[r2SCAN+rVV10] Ge/Os(0001) (single adatom): nearest-neighbor Os distance at the lowest-energy site = 2.51 Å, vertical adatom height in the most favourable adsorption site, referenced to the clean surface's outermost atom = 1.90 Å, Bader charge at the preferred adsorption site = 0.25 e, unsigned Hirshfeld spin moment of the adatom in its ground-state adsorption site = 0.00 μB, energy cost of moving from the fcc to the hcp hollow = -0.273 eV